Simulation summary

According to GGA-PBE, MnCo3 (P4/mmm) (-1% biaxial strain in the (001) plane) has a mean atomic volume of 11.5 Å3/atom.